DFT results

Q: What does RPBE ΔSCF on r2SCAN+rVV10 geometries give for a surface Ti atom (bonded to 5 N, and to Cl of the adsorbate; 0.1 Å below the adsorbate-free surface's top heavy atom; one of 4 alike) beside intact adsorbed HfCl4 on TiN(100) (clean surface) (adsorbed at a surface density of 0.86 × 10¹⁴ per cm²) (remark: its lab check passed, but had no case like this)?
A: The Ti 2p3/2 CLS relative to the substrate component is 0.02 eV.

Q: What does PBEsol ΔSCF on r2SCAN+rVV10 geometries give for a surface Ti atom (bonded to H and 8 Si, and to C and Ga of the adsorbate; 0.1 Å above the adsorbate-free surface's top heavy atom) beside intact adsorbed GaMe3 on clean C54-TiSi$_{2}$(001) (adsorbed at a surface density of 0.64 × 10¹⁴ per cm²) (remark: its lab check passed, but had no case like this; the thin slab distorts; the surface is metastable, as it has a lower form; at best metastable, as a reacted form is lower)?
A: The Ti 2p3/2 CLS relative to the substrate component is 0.62 eV.